Calculated properties

r²SCAN predicts that interstitial H next to interstitial O in InGaZnO4 [P2/m] (with its cations ordered, net spin 1 μB at charge 0 and 0 μB at charge -1) (remark: one charge is never the lowest (negative U); such barriers missed their lab check, and real ones can be far lower) has an Eb,n (classical, CC diagram, q = 0 before capture) of 0.00 eV and a classical hole capture barrier at charge -1 from the configuration coordinate diagram of 0.01 eV.